DFT results

With transition-state theory on optB88-vdW//r2SCAN+rVV10 (no better than guessing on published processes), we obtain for the initial uptake of bis(ethylbenzene)molybdenum after the inhibitor (dimethylamino)trimethylsilane (100 Pa; a full layer wherever it stays) on bare TiN(100) surface versus an amorphous Al2O3 surface with 7.2 OH per nm² (precursor pressure at the surface 10 Pa) (remark: r2SCAN+rVV10 missed its lab check on sticking probabilities; first steps on ideal surfaces, not a film's selectivity; one patch of a glass that a learned potential made; the limits are for a further step that takes 1 s or no time; the slab has a lower form; this approach missed its lab check on selectivity) a lower limit of log10 of the uptake rate on TiN(100) over that on Al2O3 (150 °C) of 39.3 and a upper limit of log10 of the uptake rate on TiN(100) over that on Al2O3 (150 °C) of 45.5.